Computed values

When the (001) surface of AgIn$_3$As$_2$Se$_2$ (P-4m2, tetragonal) is calculated with HSE06, as a correction to r2SCAN+rVV10, the IP (HSE06) is 5.49 eV and the E$_{vac}$ − E$_{CBM}$ (HSE06, most stable face) is 4.88 eV.
We ran HSE06, as a correction to r2SCAN+rVV10 on the (211) surface of Cu$_2$BeSiTe$_4$ (I-42m, tetragonal) and found that its IP (HSE06) is 4.85 eV and its E$_{vac}$ − E$_{CBM}$ (HSE06, most stable face) is 4.03 eV.
When the (010) surface of wurtzite-stannite Cu$_2$CdSiS$_4$ is calculated with HSE06, as a correction to r2SCAN+rVV10, the IP (HSE06) is 5.89 eV and the E$_{vac}$ − E$_{CBM}$ (HSE06, most stable face) is 3.51 eV.
We ran HSE06, as a correction to r2SCAN+rVV10 on the (010) surface of NaTbZnSe$_3$ (Cmcm, orthorhombic) (remark: 4f levels left out) and found that its IP (HSE06) is 4.97 eV and its E$_{vac}$ − E$_{CBM}$ (HSE06, most stable face) is 2.07 eV.
We ran HSE06, as a correction to r2SCAN+rVV10 on the (010) surface of fergusonite SmNbO$_4$ (remark: 4f levels left out) and found that its IP (HSE06) is 8.21 eV and its electron affinity χ calculated with HSE06 is 3.01 eV.
When the (010) surface of Li$_2$MgSiO$_4$ (Pc, monoclinic) (atoms: as cut, against: water) is calculated with HSE06, as a correction to r2SCAN+rVV10, the IP (HSE06) is 6.31 eV and the electron affinity χ calculated with HSE06 is -0.66 eV.
We ran HSE06, as a correction to r2SCAN+rVV10 on the (100) surface of α-La$_2$W$_2$O$_9$ (remark: about 0.8 eV more on a face of like energy) and found that its IP (HSE06) is 7.38 eV and its electron affinity χ calculated with HSE06 is 2.90 eV.
When the (100) surface of CoP$_2$ (P2$_1$/c, monoclinic) is calculated with HSE06, as a correction to r2SCAN+rVV10, the IP (HSE06) is 5.37 eV and the electron affinity χ calculated with HSE06 is 4.60 eV.
When the (10-1) surface of MgSiO$_3$ (C2/c, monoclinic) (atoms: as cut, against: GaN) is calculated with HSE06, as a correction to r2SCAN, the IP (HSE06) is 10.64 eV and the electron affinity χ calculated with HSE06 is 4.52 eV.
When the (0001) surface of BiSbTe$_2$S (R3m, rhombohedral) is calculated with HSE06, as a correction to r2SCAN+rVV10 (remark: from the mean of two unlike faces), the IP (HSE06) is 5.10 eV and the electron affinity χ calculated with HSE06 is 4.46 eV.
When the (10-2) surface of InNb$_3$O$_9$ (P2$_1$, monoclinic) is calculated with HSE06, as a correction to r2SCAN+rVV10, the IP (HSE06) is 8.76 eV and the electron affinity χ calculated with HSE06 is 4.51 eV.
When the (001) surface of scheelite-type KTcO$_4$ is calculated with HSE06, as a correction to r2SCAN+rVV10 (remark: about 1.1 eV less on a face of like energy), the IP (HSE06) is 8.70 eV and the electron affinity χ calculated with HSE06 is 3.97 eV.
When the (0001) surface of Na2Sn(SeO4)2 (R-3m) (atoms: as cut) is calculated with HSE06, as a correction to r2SCAN, the IP (HSE06) is 4.52 eV and the electron affinity χ calculated with HSE06 is 0.54 eV.
When the (11-20) surface of rhombohedral BiFeO3 (R3c) is calculated with HSE06, as a correction to r2SCAN+rVV10 (remark: a learned potential puts a cut that couldn't be used 0.31 J/m² lower), the IP (HSE06) is 7.25 eV and the E$_{vac}$ − E$_{CBM}$ (HSE06, most stable face) is 3.84 eV.
When the (110) surface of chalcopyrite ZnSiAs$_2$ (against: water) is calculated with HSE06, as a correction to r2SCAN+rVV10, the IP (HSE06) is 5.39 eV and the electron affinity χ calculated with HSE06 is 3.64 eV.
When the (100) surface of PtAsS (Pbcn, orthorhombic) is calculated with HSE06, as a correction to r2SCAN+rVV10, the IP (HSE06) is 6.17 eV and the electron affinity χ calculated with HSE06 is 4.11 eV.
When the (10-2) surface of GdTa$_3$O$_9$ (P2$_1$/m, monoclinic) is calculated with HSE06, as a correction to r2SCAN+rVV10, the IP (HSE06) is 8.67 eV and the E$_{vac}$ − E$_{CBM}$ (HSE06, most stable face) is 3.75 eV.
When the (001) surface of CuIn$_3$P$_2$Te$_2$ (P-4m2, tetragonal) is calculated with HSE06, as a correction to r2SCAN+rVV10, the IP (HSE06) is 5.06 eV and the E$_{vac}$ − E$_{CBM}$ (HSE06, most stable face) is 4.08 eV.
When the (110) surface of LiAgO (I4/mmm, tetragonal) is calculated with HSE06, as a correction to r2SCAN+rVV10, the IP (HSE06) is 4.88 eV and the electron affinity χ calculated with HSE06 is 2.46 eV.
When the (111) surface of Mn(NO$_3$)$_2$ (Pa-3, cubic) is calculated with HSE06, as a correction to r2SCAN+rVV10, the IP (HSE06) is 8.16 eV and the E$_{vac}$ − E$_{CBM}$ (HSE06, most stable face) is 3.86 eV.
We ran HSE06, as a correction to r2SCAN+rVV10 on the (311) surface of PbTi2O6 (Pbcn) (against: TiO2) (remark: about 0.6 eV less on a face of like energy) and found that its IP (HSE06) is 8.55 eV and its electron affinity χ calculated with HSE06 is 5.20 eV.
We ran HSE06, as a correction to r2SCAN+rVV10 on the (010) surface of BeGeN$_2$ (Pna2$_1$, orthorhombic) (atoms: as cut) and found that its IP (HSE06) is 6.36 eV and its electron affinity χ calculated with HSE06 is 1.30 eV.
We ran HSE06, as a correction to r2SCAN+rVV10 on the (110) surface of Cd$_3$BeSe$_4$ (I-42m, tetragonal) and found that its IP (HSE06) is 6.28 eV and its E$_{vac}$ − E$_{CBM}$ (HSE06, most stable face) is 4.12 eV.
We ran HSE06, as a correction to r2SCAN on the (010) surface of BaCu2SnSe4 (Ama2) (remark: from the mean of two faces 1.7 eV apart) and found that its IP (HSE06) is 4.99 eV and its electron affinity χ calculated with HSE06 is 3.37 eV.
When the (010) surface of Li$_2$CaSiO$_4$ (Pmn2$_1$, orthorhombic) is calculated with HSE06, as a correction to r2SCAN+rVV10, the IP (HSE06) is 6.92 eV and the E$_{vac}$ − E$_{CBM}$ (HSE06, most stable face) is 0.01 eV.
We ran HSE06, as a correction to r2SCAN on the (110) surface of HfSi$_2$O$_6$ (C2/c, monoclinic) (remark: about 1.2 eV more on a face of like energy) and found that its IP (HSE06) is 8.25 eV and its electron affinity χ calculated with HSE06 is 0.81 eV.
When the (010) surface of olivine-type NaGdGeO$_4$ is calculated with HSE06, as a correction to r2SCAN+rVV10 (remark: about 0.8 eV less on a face of like energy), the IP (HSE06) is 7.14 eV and the E$_{vac}$ − E$_{CBM}$ (HSE06, most stable face) is 1.69 eV.
When the (10-11) surface of CaMg$_2$As$_2$ (P-3m1, trigonal) is calculated with HSE06, as a correction to r2SCAN+rVV10, the IP (HSE06) is 3.86 eV and the E$_{vac}$ − E$_{CBM}$ (HSE06, most stable face) is 2.05 eV.
We ran HSE06, as a correction to r2SCAN on the (001) surface of CaY$_2$O$_4$ (Pnma, orthorhombic) (against: GaN) and found that its IP (HSE06) is 6.78 eV and its electron affinity χ calculated with HSE06 is 1.47 eV.
When the (001) surface of Hf$_2$ZrN$_4$ (Cmcm, orthorhombic) is calculated with HSE06, as a correction to r2SCAN+rVV10 (remark: about 1.1 eV less on a face of like energy), the IP (HSE06) is 5.48 eV and the electron affinity χ calculated with HSE06 is 4.78 eV.
When the (001) surface of epsilon-Ag$_2$V$_4$O$_{11}$ (against: InP) is calculated with HSE06, as a correction to r2SCAN (remark: from the mean of two faces 0.7 eV apart), the IP (HSE06) is 7.54 eV and the electron affinity χ calculated with HSE06 is 5.34 eV.
We ran HSE06, as a correction to r2SCAN on the (100) surface of BaLa$_7$Mg$_5$Nb$_3$O$_{24}$ (P1, triclinic) (against: InP) and found that its IP (HSE06) is 6.40 eV and its electron affinity χ calculated with HSE06 is 1.56 eV.